First-principles data

Within DFT-PBE, Nb2BiAuO6 [Pmm2] is found to have a calculated E_g of 0.7 eV.
Within DFT (LDA), Ta5As6 [P6_3/mcm] (remark: doubtful: it includes the strain energy of another functional's geometry) is found to have an E_f of -0.2 eV per atom.
SbTiNbO6 [P-1] (+1% biaxial strain in the (001) plane, other dimensions held) was studied in DFT-PBEsol, where its hole effective mass (harmonic mean over directions) equals 0.938 m_e, its total energy per atom referenced to zero strain equals 1.621 meV per atom and its mean in-plane stress (negative in compression) equals 2.550 GPa.
AuCu3-type Sn3Y [Pm-3m] (-3.6% uniaxial strain along [111], other dimensions held) was studied in DFT (r2SCAN), where its lowest zone-center optical phonon frequency (negative if imaginary) equals 69.57 cm⁻¹.